Calculated properties

amorphous HfO2 with 6.7 OH per nm², reaction O-[C3H9Si]* + ZnEt2 → O-ZnEt* + [C3H9Si]Et (ZnEt2 = diethylzinc) at a full inhibitor layer of (dimethylamino)trimethylsilane (bound by SiMe3(NMe2) + H* → SiC3H9* + C2H7N; 2.5 per nm²), less one molecule per cell,, 1.19 nm² cell, gas at 10 Pa / transition-state theory on optB88-vdW//r2SCAN+rVV10 (remark: not checked against measurements; one patch of a glass that a learned potential made; with estimated vibrations) / log10 of the rate constant of the reaction from the adsorbed state in s⁻¹ (250 °C): -8.4